First-principles data

We ran r²SCAN+rVV10//rev-vdW-DF2 on the surface reaction cyclo[CCHCHCHCH](ads) → cyclo[CCCHCHCH](ads) + H(ads) on PtSi(011) (Si termination, b < a < c setting) (remark: not checked against measurements) and found that its energy of reaction with all species adsorbed separately is -0.05 eV.
When the dissociation of adsorbed CHCHO into adsorbed C2H2 and O on Ru(10-15) is calculated with RPBE//rev-vdW-DF2 (remark: not checked against measurements), the energy of reaction with all species adsorbed separately is -1.11 eV.
We ran HSE06-D3(BJ)//r²SCAN+rVV10 on the reaction O-AlMe2* + O3 → O-AlMe(CH2-OOOH)* (oxidant's insertion; following O-H* + AlMe3 → O-AlMe2* + CH4; the grafted Al is bonded to one O and one OH of the surface) on OH-terminated α-Al2O3(0001) with a bridging-OH coverage of 15.3 per nm² (1.37 nm² supercell) (remark: not checked against measurements; other bonds change too) and found that its ΔE_rxn from the separated reactants to the product is -2.37 eV.
We ran r²SCAN+rVV10//rev-vdW-DF2 on the dissociation of adsorbed Mo(C2H5)Br3 into adsorbed Mo(C2H4)Br3 and H on Mo(110) (remark: this method puts whole depositions too far uphill) and found that its energy of reaction with all species adsorbed separately is -0.86 eV.
We ran r²SCAN+rVV10//rev-vdW-DF2 on the reaction SiHN(CH3)2* → N(CH3)2* + SiH* on Si-terminated C49-TiSi2(021) (axes a < c < b) (remark: not checked against measurements) and found that its energy of reaction with all species adsorbed separately is -0.48 eV.
When the surface dissociation step CH3N(CH)CCH2* + * → CH3N(CH)CCH* + H* on Al/Co-terminated CoAl(110) is calculated with RPBE//rev-vdW-DF2 (remark: not checked against measurements), the energy of reaction with all species adsorbed separately is -0.54 eV.
We ran optB88-vdW//r²SCAN+rVV10 on the reaction Ge2H6 → GeH2(GeH3)* + H* (opening one of the surface's Si-Si bonds) on Si(100)-(2×1), with one Cl on each dimer atom (1.18 nm² cell) (remark: not checked against measurements) and found that its reaction energy to the adsorbed products, relative to the separated reactants is 0.39 eV.
We ran RPBE//rev-vdW-DF2 on loss of one Cl atom from adsorbed SiClOH to the surface, forming SiOH* and Cl*, on Si-terminated Mo3Si(110) (remark: not checked against measurements) and found that its energy of reaction with all species adsorbed separately is 0.06 eV.
When the dissociation of adsorbed SiCl2 into adsorbed SiCl and Cl on Ni(111) is calculated with rev-vdW-DF2 (remark: not checked against measurements), the energy of reaction with all species adsorbed separately is -0.58 eV.
We ran ωB97M-V//r²SCAN+rVV10 on the reaction Hacac → acac* + H* (by O-H scission; Hacac = acetylacetone (enol)) on amorphous MoO3 with 4.1 OH per nm² (a model of molybdenum's native oxide) (1.46 nm² cell) (remark: not checked against measurements; one patch of a glass that a learned potential made; the product is barely a minimum) and found that its reaction energy to the adsorbed products, relative to the separated reactants is -0.60 eV.
We ran optB88-vdW//rev-vdW-DF2 on SiH2SiH2* → 2 SiH2* on Co/Si-terminated CoSi(100) (remark: not checked against measurements) and found that its energy of reaction with all species adsorbed separately is 0.34 eV.
We ran RPBE//r²SCAN+rVV10 on the reaction In (adatom) + Si (top layer) → In (top layer) + Si (adatom) (an adatom's exchange into the top layer) on clean strained-Si (001) surface (2×1, −3.0% in-plane strain) (2.22 nm² supercell) (remark: not checked against measurements; its electronic state is in doubt) and found that its reaction energy to the product, at the best site found is 0.95 eV.
We ran r²SCAN+rVV10 on the reaction SiMe3(NMe2) → SiMe3* + NMe2* (SiMe3(NMe2) = (dimethylamino)trimethylsilane) on clean (010) surface of orthorhombic NiSi (Pnma, b < a and b < c) (surface cell area 1.13 nm²) (remark: not checked against measurements; the slab has a lower form) and found that its reaction energy to the adsorbed products, relative to the separated reactants is -1.54 eV.
When the reaction Mo(NH2)Br* → Mo(HBr)(NH)* on Mo/N-terminated β-Mo2N(001) is calculated with r²SCAN+rVV10//rev-vdW-DF2 (remark: this method puts whole depositions too far uphill; the program warned about an electronic state), the energy of reaction with all species adsorbed separately is 2.76 eV.
We ran rev-vdW-DF2//r²SCAN+rVV10 on the reaction C2H2(g) → C2H2* (addition to dangling bonds; one C atom bonds to each site) at neighbouring atoms of two dimers in one row (bare Ge and bare Ge) on clean Si(001)-2×1 (2.36 nm² cell) (remark: not checked against measurements; a state with two lone dangling bonds may have a lower, spin-polarized form) and found that its ΔE_rxn from the separated reactants to the product is -1.53 eV.
When the reaction O-H* + (O)2Si(OEt)2* → (O)3Si(OEt)* + EtOH (later ligand exchange; following O-H* + Si(OEt)4 → O-Si(OEt)3* + EtOH and then O-H* + O-Si(OEt)3* → (O)2Si(OEt)2* + EtOH; the grafted Si is bonded to two O of the surface) on amorphous SiO2 with 4.1 OH per nm² (1.45 nm² cell) is calculated with ωB97M-V//r²SCAN+rVV10 with a CCSD(T) cluster correction (remark: not checked against measurements; may be largely strain; one patch of a glass that a learned potential made), the energy change of reaction, final state = separated products is 1.71 eV, the E_rxn, adsorbed final state, no desorption is 0.92 eV and the energy needed to release the adsorbed product into the gas phase is 0.79 eV.
We ran HSE06-D3(BJ)//r²SCAN+rVV10 on the reaction Ru(dmbd)(CO)3 → Ru(dmbd)(CO)2* + CO (Ru(dmbd)(CO)3 = tricarbonyl(2,3-dimethylbutadiene)ruthenium) on AlN(0001) with 3/4 ML NH2 and 1/4 ML NH3 on the top-layer Al atoms (surface cell area 1.00 nm²) (remark: not checked against measurements; the polar slab has an unscreened field) and found that its reaction energy to the adsorbed products, relative to the separated reactants is 0.60 eV, its net reaction energy with reactants and products at infinite separation is 0.82 eV, its annealed-surface reaction energy, separated reactants to separated products is 0.59 eV and its energy cost of desorbing the volatile by-product is 0.22 eV.
When the reaction CH3CHCHC* → CH2CHCHC* + H* on Al/Ni-terminated NiAl(110) is calculated with optB88-vdW//rev-vdW-DF2 (remark: not checked against measurements), the energy of reaction with all species adsorbed separately is 0.37 eV.
When the reaction RuCp2 → C10H9Ru* + H* (by C-H scission, and then H2O leaves to the gas, taking the surface's OH with it; RuCp2 = bis(cyclopentadienyl)ruthenium) on Cu2O(100) surface bearing 5.6 bridging OH groups per nm², representing the native oxide of copper (surface cell area 1.43 nm²) is calculated with r²SCAN+rVV10 (remark: not checked against measurements; the gaseous product is hardly bound there), the reaction energy to the adsorbed products, relative to the separated reactants is 0.18 eV.
We ran optB88-vdW//rev-vdW-DF2 on loss of one H atom from adsorbed CH3NCH2 to the surface, forming CH2NCH2* and H*, on Si-terminated NiSi2(111) (remark: not checked against measurements) and found that its energy of reaction with all species adsorbed separately is 0.22 eV.
We ran rev-vdW-DF2//r²SCAN+rVV10 on the reaction BuNH2 → C4H10N* + H* (by C-H scission; BuNH2 = butylamine) on bare Cu(111) slab (surface cell area 0.88 nm²) (remark: not checked against measurements; the product is barely a minimum) and found that its reaction energy to the adsorbed products, relative to the separated reactants is 0.23 eV.
When the reaction Al(CH3CH(CH2)CH3)I2* → AlI2* + CH3CH(CH2)CH3* on Al-terminated θ-CuAl2(001) is calculated with r²SCAN+rVV10//rev-vdW-DF2 (remark: this method puts whole depositions too far uphill), the energy of reaction with all species adsorbed separately is 0.17 eV.
When the reaction HfCl4 → HfCl3* + Cl* at a full inhibitor layer of trichloro(propyl)silane (bound by Si(nPr)Cl3 → SiC3H7* + 3 Cl*; 1.3 per nm²) on bare W(110) slab (surface cell area 1.48 nm²) is calculated with r²SCAN+rVV10 (remark: not checked against measurements; the inhibitors move aside, over an unknown barrier), the reaction energy to the adsorbed products, relative to the separated reactants is -2.32 eV.
We ran ωB97M-V//r²SCAN+rVV10 on the ligand transfer O* + NbCl5 → O-NbCl4* + Cl*, which hands Cl to a top Hf atom (originally bonded to 5 O) on clean amorphous HfO2 surface (1.19 nm² supercell) (remark: not checked against measurements; one patch of a glass that a learned potential made; the ligand ends on another atom) and found that its reaction energy from the separated reactants to the product, at the best site found is -4.14 eV.